DFT results

formula	space group	functional	result
MgGaAlSe3Te	P1	PET-MAD-S 1.6 (machine-learned potential)	arithmetic mean of the Voigt and Reuss shear moduli 20.29 GPa; VRH-averaged elastic modulus E 51.06 GPa; ν_VRH 0.258; polycrystalline longitudinal sound velocity 3.843 km/s; shear sound speed (polycrystalline) 2.195 km/s; Debye temperature (elastic) 241.0 K
ZrTi2N	Cmmm	PET-OMAD-S (machine-learned potential)	arithmetic mean of the Voigt and Reuss shear moduli 57.87 GPa; VRH-averaged elastic modulus E 149.9 GPa; ν_VRH 0.295; polycrystalline longitudinal sound velocity 5.906 km/s; shear sound speed (polycrystalline) 3.183 km/s; Debye temperature (elastic) 432.8 K
orthorhombic AsBiTe	No. 62	vdW-DF2	arithmetic mean of the Voigt and Reuss shear moduli 10.32 GPa; VRH-averaged elastic modulus E 25.54 GPa; ν_VRH 0.238; polycrystalline longitudinal sound velocity 2.201 km/s; shear sound speed (polycrystalline) 1.291 km/s
trigonal CdMg2S4Zn	No. 156	MACE-MPA-0 (machine-learned potential)	arithmetic mean of the Voigt and Reuss shear moduli 19.86 GPa; VRH-averaged elastic modulus E 53.30 GPa; C11 84.18 GPa; C12 45.92 GPa; C13 37.04 GPa; C33 96.81 GPa